[HSE06 + SOC] tungsten sulfide selenide (space group P3̄m1), holes: thermopower at 300 K for a doping level of 1e+18 cm⁻³ = 466 μV K⁻¹, thermopower at 300 K for a doping level of 1e+19 cm⁻³ = 268 μV K⁻¹, thermopower at 300 K for a doping level of 1e+20 cm⁻³ = 86 μV K⁻¹, thermopower at 300 K for a doping level of 1e+21 cm⁻³ = 23 μV K⁻¹
[r2SCAN + SOC] dimagnesium plumbide (space group Fm3̄m), n-type conduction (remark: The undoped crystal's own electrons and holes change the coefficient by 10 μV/K or more up to 10²⁰ per cm³ at 300 K, up to 10²⁰ at 600 K and up to 10²⁰ at 900 K, and the second set's often at heavier doping and lower temperature too. Those values hang on the overlap, and on giving electrons and holes the same relaxation time. r2SCAN can close a real gap. HSE06 gives these bands no gap): thermopower at 300 K for a doping level of 1e+18 cm⁻³ = -61 μV K⁻¹, thermopower at 300 K for a doping level of 1e+19 cm⁻³ = -64 μV K⁻¹, thermopower at 300 K for a doping level of 1e+20 cm⁻³ = -76 μV K⁻¹, thermopower at 300 K for a doping level of 1e+21 cm⁻³ = -42 μV K⁻¹
[r2SCAN + SOC] strontianite (strontium carbonate) (space group Pnma), holes: thermopower at 300 K for a doping level of 1e+18 cm⁻³ = 705 μV K⁻¹, thermopower at 300 K for a doping level of 1e+19 cm⁻³ = 507 μV K⁻¹, thermopower at 300 K for a doping level of 1e+20 cm⁻³ = 310 μV K⁻¹, thermopower at 300 K for a doping level of 1e+21 cm⁻³ = 126 μV K⁻¹
[HSE06 + SOC] Ga₂LiKCs₄F₁₂ (space group R3̄m), holes (remark: The holes are so heavy that they may hop rather than move in bands, which the calculation assumes): thermopower at 300 K for a doping level of 1e+18 cm⁻³ = 813 μV K⁻¹, thermopower at 300 K for a doping level of 1e+19 cm⁻³ = 614 μV K⁻¹, thermopower at 300 K for a doping level of 1e+20 cm⁻³ = 416 μV K⁻¹, thermopower at 300 K for a doping level of 1e+21 cm⁻³ = 216 μV K⁻¹
[HSE06 + SOC] PtRuZr₂Sb₂ (space group I4̄2d), n-type conduction: thermopower at 300 K for a doping level of 1e+18 cm⁻³ = -552 μV K⁻¹, thermopower at 300 K for a doping level of 1e+19 cm⁻³ = -356 μV K⁻¹, thermopower at 300 K for a doping level of 1e+20 cm⁻³ = -172 μV K⁻¹, thermopower at 300 K for a doping level of 1e+21 cm⁻³ = -55 μV K⁻¹
[HSE06 + SOC] AlGaBaO₄ (space group C2), holes: thermopower at 300 K for a doping level of 1e+18 cm⁻³ = 650 μV K⁻¹, thermopower at 300 K for a doping level of 1e+19 cm⁻³ = 453 μV K⁻¹, thermopower at 300 K for a doping level of 1e+20 cm⁻³ = 262 μV K⁻¹, thermopower at 300 K for a doping level of 1e+21 cm⁻³ = 110 μV K⁻¹
[r2SCAN + SOC] lithium orthothioborate (space group Pnma), holes: thermopower at 300 K for a doping level of 1e+18 cm⁻³ = 655 μV K⁻¹, thermopower at 300 K for a doping level of 1e+19 cm⁻³ = 457 μV K⁻¹, thermopower at 300 K for a doping level of 1e+20 cm⁻³ = 266 μV K⁻¹, thermopower at 300 K for a doping level of 1e+21 cm⁻³ = 108 μV K⁻¹
[HSE06 + SOC] germanium(II) oxide (space group Pmn2₁), holes: thermopower at 300 K for a doping level of 1e+18 cm⁻³ = 464 μV K⁻¹, thermopower at 300 K for a doping level of 1e+19 cm⁻³ = 270 μV K⁻¹, thermopower at 300 K for a doping level of 1e+20 cm⁻³ = 104 μV K⁻¹, thermopower at 300 K for a doping level of 1e+21 cm⁻³ = 28 μV K⁻¹
[HSE06 + SOC] MoZnMg₂O₆ (space group R3), holes: thermopower at 300 K for a doping level of 1e+18 cm⁻³ = 673 μV K⁻¹, thermopower at 300 K for a doping level of 1e+19 cm⁻³ = 475 μV K⁻¹, thermopower at 300 K for a doping level of 1e+20 cm⁻³ = 284 μV K⁻¹, thermopower at 300 K for a doping level of 1e+21 cm⁻³ = 119 μV K⁻¹
[HSE06 + SOC] AlSiS (space group R-3m), holes: thermopower at 300 K for a doping level of 1e+18 cm⁻³ = 509 μV K⁻¹, thermopower at 300 K for a doping level of 1e+19 cm⁻³ = 314 μV K⁻¹, thermopower at 300 K for a doping level of 1e+20 cm⁻³ = 134 μV K⁻¹, thermopower at 300 K for a doping level of 1e+21 cm⁻³ = 14 μV K⁻¹
[HSE06 + SOC] silicon ditelluride (space group P2₁/c), n-type conduction: thermopower at 300 K for a doping level of 1e+18 cm⁻³ = -457 μV K⁻¹, thermopower at 300 K for a doping level of 1e+19 cm⁻³ = -263 μV K⁻¹, thermopower at 300 K for a doping level of 1e+20 cm⁻³ = -98 μV K⁻¹, thermopower at 300 K for a doping level of 1e+21 cm⁻³ = -29 μV K⁻¹
[HSE06 + SOC] SiSe (space group Cmc21), electrons: thermopower at 300 K for a doping level of 1e+18 cm⁻³ = -435 μV K⁻¹, thermopower at 300 K for a doping level of 1e+19 cm⁻³ = -244 μV K⁻¹, thermopower at 300 K for a doping level of 1e+20 cm⁻³ = -100 μV K⁻¹, thermopower at 300 K for a doping level of 1e+21 cm⁻³ = -27 μV K⁻¹
[HSE06 + SOC] Mg2Te3O8 (space group C2/c), holes: thermopower at 300 K for a doping level of 1e+18 cm⁻³ = 650 μV K⁻¹, thermopower at 300 K for a doping level of 1e+19 cm⁻³ = 453 μV K⁻¹, thermopower at 300 K for a doping level of 1e+20 cm⁻³ = 260 μV K⁻¹, thermopower at 300 K for a doping level of 1e+21 cm⁻³ = 83 μV K⁻¹
[HSE06 + SOC] ZnGe₂F₆ (space group C2/c), holes: thermopower at 300 K for a doping level of 1e+18 cm⁻³ = 582 μV K⁻¹, thermopower at 300 K for a doping level of 1e+19 cm⁻³ = 385 μV K⁻¹, thermopower at 300 K for a doping level of 1e+20 cm⁻³ = 196 μV K⁻¹, thermopower at 300 K for a doping level of 1e+21 cm⁻³ = 52 μV K⁻¹
[HSE06 + SOC] Bi2WO6 (space group Cmc21), electrons: thermopower at 300 K for a doping level of 1e+18 cm⁻³ = -532 μV K⁻¹, thermopower at 300 K for a doping level of 1e+19 cm⁻³ = -334 μV K⁻¹, thermopower at 300 K for a doping level of 1e+20 cm⁻³ = -140 μV K⁻¹, thermopower at 300 K for a doping level of 1e+21 cm⁻³ = -30 μV K⁻¹
[r2SCAN + SOC] HfCa₆S₈ (space group Fm3̄m), holes: thermopower at 300 K for a doping level of 1e+18 cm⁻³ = 569 μV K⁻¹, thermopower at 300 K for a doping level of 1e+19 cm⁻³ = 372 μV K⁻¹, thermopower at 300 K for a doping level of 1e+20 cm⁻³ = 188 μV K⁻¹, thermopower at 300 K for a doping level of 1e+21 cm⁻³ = 75 μV K⁻¹
[HSE06 + SOC] RhTaGe (space group Pnma), holes: thermopower at 300 K for a doping level of 1e+18 cm⁻³ = 15 μV K⁻¹, thermopower at 300 K for a doping level of 1e+19 cm⁻³ = 15 μV K⁻¹, thermopower at 300 K for a doping level of 1e+20 cm⁻³ = 19 μV K⁻¹, thermopower at 300 K for a doping level of 1e+21 cm⁻³ = 21 μV K⁻¹
[HSE06 + SOC] CaMg2CrN4 (space group Pmn21), holes: thermopower at 300 K for a doping level of 1e+18 cm⁻³ = 701 μV K⁻¹, thermopower at 300 K for a doping level of 1e+19 cm⁻³ = 503 μV K⁻¹, thermopower at 300 K for a doping level of 1e+20 cm⁻³ = 306 μV K⁻¹, thermopower at 300 K for a doping level of 1e+21 cm⁻³ = 125 μV K⁻¹
[r2SCAN + SOC] Na₄B₂O₅ (space group C2/c), n-type conduction: thermopower at 300 K for a doping level of 1e+18 cm⁻³ = -412 μV K⁻¹, thermopower at 300 K for a doping level of 1e+19 cm⁻³ = -221 μV K⁻¹, thermopower at 300 K for a doping level of 1e+20 cm⁻³ = -73 μV K⁻¹
[HSE06 + SOC] potassium tetrathioantimonate (space group Cmc2₁), n-type conduction: thermopower at 300 K for a doping level of 1e+18 cm⁻³ = -480 μV K⁻¹, thermopower at 300 K for a doping level of 1e+19 cm⁻³ = -291 μV K⁻¹, thermopower at 300 K for a doping level of 1e+20 cm⁻³ = -137 μV K⁻¹, thermopower at 300 K for a doping level of 1e+21 cm⁻³ = -39 μV K⁻¹
[r2SCAN + SOC] HfCoAs (space group Pnma), holes (remark: The undoped crystal's own electrons and holes change the coefficient by 10 μV/K or more up to 10²¹ per cm³ at 300 K, up to 10²¹ at 600 K and up to 10²¹ at 900 K, and the second set's often at heavier doping and lower temperature too. Those values, of which some even have their sign reversed, hang on the overlap, and on giving electrons and holes the same relaxation time. r2SCAN can close a real gap. HSE06 gives these bands no gap): thermopower at 300 K for a doping level of 1e+18 cm⁻³ = -33 μV K⁻¹, thermopower at 300 K for a doping level of 1e+19 cm⁻³ = -31 μV K⁻¹, thermopower at 300 K for a doping level of 1e+20 cm⁻³ = -8 μV K⁻¹, thermopower at 300 K for a doping level of 1e+21 cm⁻³ = 73 μV K⁻¹
[HSE06 + SOC] CuNa₅O₂S (space group P4/mmm), n-type conduction: thermopower at 300 K for a doping level of 1e+18 cm⁻³ = -421 μV K⁻¹, thermopower at 300 K for a doping level of 1e+19 cm⁻³ = -229 μV K⁻¹, thermopower at 300 K for a doping level of 1e+20 cm⁻³ = -80 μV K⁻¹, thermopower at 300 K for a doping level of 1e+21 cm⁻³ = -49 μV K⁻¹
[r2SCAN + SOC] ZnAl2Se4 (space group I-4), holes: thermopower at 300 K for a doping level of 1e+18 cm⁻³ = 599 μV K⁻¹, thermopower at 300 K for a doping level of 1e+19 cm⁻³ = 402 μV K⁻¹, thermopower at 300 K for a doping level of 1e+20 cm⁻³ = 218 μV K⁻¹, thermopower at 300 K for a doping level of 1e+21 cm⁻³ = 97 μV K⁻¹
[r2SCAN + SOC] C₁₀H₁₆O₁₀Zn (space group P1̄), n-type conduction: thermopower at 300 K for a doping level of 1e+18 cm⁻³ = -640 μV K⁻¹, thermopower at 300 K for a doping level of 1e+19 cm⁻³ = -442 μV K⁻¹, thermopower at 300 K for a doping level of 1e+20 cm⁻³ = -248 μV K⁻¹, thermopower at 300 K for a doping level of 1e+21 cm⁻³ = -78 μV K⁻¹
[r2SCAN + SOC] SnNa₄O₃ (space group Cc), holes: thermopower at 300 K for a doping level of 1e+18 cm⁻³ = 618 μV K⁻¹, thermopower at 300 K for a doping level of 1e+19 cm⁻³ = 421 μV K⁻¹, thermopower at 300 K for a doping level of 1e+20 cm⁻³ = 230 μV K⁻¹, thermopower at 300 K for a doping level of 1e+21 cm⁻³ = 84 μV K⁻¹
[r2SCAN + SOC] Ga₂Mg₂S₅ (space group P3̄m1), n-type conduction: thermopower at 300 K for a doping level of 1e+18 cm⁻³ = -322 μV K⁻¹, thermopower at 300 K for a doping level of 1e+19 cm⁻³ = -144 μV K⁻¹, thermopower at 300 K for a doping level of 1e+20 cm⁻³ = -40 μV K⁻¹
[r2SCAN + SOC] CaPdSeO6 (space group P312), holes: thermopower at 300 K for a doping level of 1e+18 cm⁻³ = 705 μV K⁻¹, thermopower at 300 K for a doping level of 1e+19 cm⁻³ = 507 μV K⁻¹, thermopower at 300 K for a doping level of 1e+20 cm⁻³ = 313 μV K⁻¹, thermopower at 300 K for a doping level of 1e+21 cm⁻³ = 148 μV K⁻¹
[HSE06 + SOC] thallium indium sulfide (space group R3̄m), n-type conduction: thermopower at 300 K for a doping level of 1e+18 cm⁻³ = -500 μV K⁻¹, thermopower at 300 K for a doping level of 1e+19 cm⁻³ = -304 μV K⁻¹, thermopower at 300 K for a doping level of 1e+20 cm⁻³ = -129 μV K⁻¹, thermopower at 300 K for a doping level of 1e+21 cm⁻³ = -31 μV K⁻¹
[HSE06 + SOC] ScBaS₂F (space group P4/mmm), n-type conduction: thermopower at 300 K for a doping level of 1e+18 cm⁻³ = -420 μV K⁻¹, thermopower at 300 K for a doping level of 1e+19 cm⁻³ = -228 μV K⁻¹, thermopower at 300 K for a doping level of 1e+20 cm⁻³ = -78 μV K⁻¹, thermopower at 300 K for a doping level of 1e+21 cm⁻³ = -23 μV K⁻¹
[r2SCAN + SOC] ordered InAs₀.₂₅P₀.₇₅ (space group Amm2), holes (remark: The undoped crystal's own electrons and holes change the coefficient by 10 μV/K or more up to 10¹⁸ per cm³ at 900 K, and the second set's often at heavier doping and lower temperature too. Those values hang on the gap, and on giving electrons and holes the same relaxation time. r2SCAN usually makes a gap too narrow. HSE06 gives these bands a gap of 1.06 eV): thermopower at 300 K for a doping level of 1e+18 cm⁻³ = 461 μV K⁻¹, thermopower at 300 K for a doping level of 1e+19 cm⁻³ = 273 μV K⁻¹, thermopower at 300 K for a doping level of 1e+20 cm⁻³ = 128 μV K⁻¹, thermopower at 300 K for a doping level of 1e+21 cm⁻³ = 45 μV K⁻¹
[r2SCAN + SOC] BiCa₂ (space group I4/mmm), n-type conduction (remark: The undoped crystal's own electrons and holes change the coefficient by 10 μV/K or more up to 10¹⁹ per cm³ at 300 K, up to 10²⁰ at 600 K and up to 10²⁰ at 900 K, and the second set's often at heavier doping and lower temperature too. Those values hang on the gap, and on giving electrons and holes the same relaxation time. r2SCAN usually makes a gap too narrow. HSE06 gives these bands a gap of 0.44 eV): thermopower at 300 K for a doping level of 1e+18 cm⁻³ = -98 μV K⁻¹, thermopower at 300 K for a doping level of 1e+19 cm⁻³ = -222 μV K⁻¹, thermopower at 300 K for a doping level of 1e+20 cm⁻³ = -139 μV K⁻¹, thermopower at 300 K for a doping level of 1e+21 cm⁻³ = -23 μV K⁻¹
[HSE06 + SOC] GaCdSbTe (space group R3m), n-type conduction: thermopower at 300 K for a doping level of 1e+18 cm⁻³ = -127 μV K⁻¹, thermopower at 300 K for a doping level of 1e+19 cm⁻³ = -44 μV K⁻¹